- eulytine-type BGO: HSE06+D3 static relative permittivity 14.7 [expt.: static permittivity 16 (eulytine, single crystal)]